Simulation summary

gas-phase ion-pair formation e⁻ + SbH2(NHtBu) → SbH2⁻ + NHtBu⁺ (rearranged) + e⁻ by B2GP-PLYP-D3(BJ)//ωB97X-D3(BJ) (remark: not checked against measurements) => thermodynamic energy threshold E_thr at 0 K 6.02 eV
gas-phase dissociative electron attachment e⁻ + Si(OMe)3(Me-amd) → Si(OMe)3⁻ + Me-amd, Me-amd: N,N'-dimethylacetamidinato by r²SCAN-D4//ωB97X-D3(BJ) (remark: not checked against measurements) => thermodynamic energy threshold E_thr at 0 K 2.81 eV
gas-phase dissociative ionization e⁻ + W(CO)5(PMe3) → W(CO)4(PMe3)⁺ + CO + 2 e⁻ by B2GP-PLYP-D3(BJ)//ωB97X-D3(BJ) (remark: not checked against measurements) => thermodynamic energy threshold E_thr at 0 K 9.51 eV
gas-phase dissociative electron attachment e⁻ + La(NH2)(OiPr)2 → La(NH2)(OiPr) + OiPr⁻ by ωB97M-V//ωB97X-D3(BJ) (remark: not checked against measurements) => thermodynamic energy threshold E_thr at 0 K 3.09 eV
gas-phase dissociative ionization e⁻ + MnCp(CO)(N2) → MnCp(N2) + CO⁺ + 2 e⁻ by PBE0-D3(BJ)//ωB97X-D3(BJ) (remark: not checked against measurements; a ground state's spin is unsure) => thermodynamic energy threshold E_thr at 0 K 15.02 eV
gas-phase dissociative ionization e⁻ + Hf(NiPr2)(OMe)3 → Hf(NiPr2)(OMe)2 + OCH3⁺ (rearranged) + 2 e⁻ by r²SCAN-D4//ωB97X-D3(BJ) (remark: not checked against measurements) => thermodynamic energy threshold E_thr at 0 K 12.34 eV
gas-phase dissociative electron attachment e⁻ + AsMe2(SiMe3) → AsMe(SiMe3)⁻ + CH3 by r²SCAN-D4//ωB97X-D3(BJ) (remark: not checked against measurements) => thermodynamic energy threshold E_thr at 0 K 1.22 eV
gas-phase dissociative electron attachment e⁻ + Pt(vtms)(CO)2 → Pt(CO)2⁻ + SiMe3(vinyl), vtms: vinyltrimethylsilane by PBE0-D3(BJ)//ωB97X-D3(BJ) (remark: not checked against measurements) => thermodynamic energy threshold E_thr at 0 K 0.34 eV
gas-phase dissociative electron attachment e⁻ + WO2(OtBu)2 → WO2(OtBu) + OtBu⁻ by ωB97M-V//ωB97X-D3(BJ) (remark: not checked against measurements) => thermodynamic energy threshold E_thr at 0 K 3.01 eV
the gas-phase dissociative electron attachment e⁻ + MnCp(CO)2(OH2) → MnCp(CO)2⁻ + H2O by B2GP-PLYP-D3(BJ)//ωB97X-D3(BJ) (remark: not checked against measurements; the double hybrid and the other functionals disagree; spin-contaminated) => thermodynamic energy threshold E_thr at 0 K 0.27 eV
gas-phase ion-pair formation e⁻ + Fe(CO)4(NMe3) → Fe(CO)4⁻ + NMe3⁺ + e⁻ by B2GP-PLYP-D3(BJ)//ωB97X-D3(BJ) (remark: not checked against measurements; the double hybrid and the other functionals disagree; spin-contaminated) => thermodynamic energy threshold E_thr at 0 K 8.13 eV
gas-phase dissociative electron attachment e⁻ + Sb(tBu)Cl2 → Sb(tBu)Cl + Cl⁻ by B2GP-PLYP-D3(BJ)//ωB97X-D3(BJ) (remark: not checked against measurements) => thermodynamic energy threshold E_thr at 0 K -0.04 eV
gas-phase ion-pair formation e⁻ + W(CO)5(py) → W(CO)4(py)⁻ + CO⁺ + e⁻, py: pyridine by PBE0-D3(BJ)//ωB97X-D3(BJ) (remark: not checked against measurements) => thermodynamic energy threshold E_thr at 0 K 14.19 eV
gas-phase dissociative electron attachment e⁻ + SbCl2(NHtBu) → SbCl2⁻ + NHtBu by CCSD(T)//ωB97X-D3(BJ) (remark: not checked against measurements; a ground state's spin is unsure) => thermodynamic energy threshold E_thr at 0 K 0.87 eV
gas-phase dissociative ionization e⁻ + Mg(OiPr)2 → Mg(OiPr)⁺ (rearranged) + OiPr + 2 e⁻ by ωB97M-V//ωB97X-D3(BJ) (remark: not checked against measurements) => thermodynamic energy threshold E_thr at 0 K 11.15 eV
THF⁺ + MoO2Cl2 + 2 e⁻ channel of gas-phase electron-impact ionization of MoO2Cl2(thf), thf: tetrahydrofuran by B2GP-PLYP-D3(BJ)//ωB97X-D3(BJ) (remark: not checked against measurements) => thermodynamic energy threshold E_thr at 0 K 9.98 eV